DFT results

With rVV10, we obtain for C2H4S2 (space group Pna2_1) (shear strain of +0.75% between the [010] and [100] directions) (remark: doubtful: the cell may not be fully relaxed) an energy relative to the unstrained structure of 0.009 meV atom⁻¹. Calculations on Ge3Ir2 (space group C2/c) (fixed Co2Ge3 cell) with DFT (PBEsol) yield a DOS near E_F (about ±0.2 eV) of 0.303 states/eV per atom. Calculations on Pt3Rh (space group P4/nmm) with PBEsol+DMFT yield a calculated band-gap energy of 0.00 eV. Calculations on BP (space group P6_3/mmc) ((0001)-plane biaxial strain: +1.5%) with DFT-LDA yield a directionally averaged hole effective mass (harmonic mean) of 0.336 m0. Calculations on MoZn (space group I4/mmm) with HSE06 hybrid DFT yield a calculated band-gap energy of 0.00 eV. With r²SCAN+D3(BJ), we obtain for C10H8I2N2Pt (space group C2/c) a unit-cell parameter a of 17.18 angstrom, a unit-cell edge length b of 9.809 angstrom, a cell parameter along the c axis of 7.462 angstrom, a D_calc of 3.413 g/cm^3, an average nearest-neighbor distance of 1.303 angstrom and a conventional unit cell angle β of 110.6 degrees. With r²SCAN+D3(BJ), we obtain for AgCu3Zn4 (space group P4/mmm) (+1.5% [001] uniaxial strain, lateral dimensions fixed) a DOS near E_F (about ±0.2 eV) of 0.238 states/eV per atom, an energy relative to the unstrained structure of 1.446 meV atom⁻¹ and a uniaxial stress σ (positive in tension) of 2.270 GPa. Calculations on orthorhombic Re2U with OFR2 yield a DOS near E_F (about ±0.4 eV) of 1.605 states/eV per atom.